monoclinic Al3Ga3N5P (space group Cm, monoclinic), V_{N}^{0} center (site 4 of 5), 36-atom cell, from the pure elements | DFT-PBEsol | formation energy 4.35 eV
cubic thallium palladium fluoride TlPdF3 (space group Pm-3m, cubic), V_{F}^{0} center, 40-atom cell, from the pure elements | DFT-PBEsol | formation energy 2.91 eV